{"formula": "ZrTiRh2", "sg": "Cmcm", "xc": "r2SCAN meta-GGA", "second-order elastic constant C11 [GPa]": 217, "second-order elastic constant C12 [GPa]": 137, "second-order elastic constant C13 [GPa]": 171, "second-order elastic constant C22 [GPa]": 258, "second-order elastic constant C23 [GPa]": 159, "second-order elastic constant C33 [GPa]": 265}
{"formula": "Sc2CuGa2", "sg": "P4/mbm", "xc": "r2SCAN meta-GGA", "interband contribution to ε2 at 0.5 eV": 45, "interband contribution to ε2 at 0.75 eV": 36, "interband contribution to ε2 at 1 eV": 27, "interband contribution to ε2 at 1.25 eV": 28, "interband contribution to ε2 at 1.5 eV": 21, "interband contribution to ε2 at 2 eV": 18}